Calculated properties

| crystal | symmetry | method | electronic dielectric permittivity ε_el (r2SCAN meta-GGA) |
|---|---|---|---|
| Cs2CaBr4 (cesium calcium bromide) | Pbam, orthorhombic | r2SCAN meta-GGA | 2.72 |